Simulation summary

- solid W(C11H19N2)2(NtBu)2 (C11H19N2 has SMILES CC(C)(C)c1cc(C(C)(C)C)[n-]n1), molecular crystal, space group P21/c, 4 formula units per primitive cell: rev-vdW-DF2 W-N bond length (avg.) 2.051 Å, min. intermol. H-H dist. 2.13 Å, nearest C–H distance between neighboring molecules 2.78 Å, min. intermol. C-C dist. 3.53 Å